tetragonal CuSnO2 (copper tin oxide) in P4mm, tetragonal was studied in r2SCAN+D3(BJ), where its volume equals 15.9 Å³ per atom.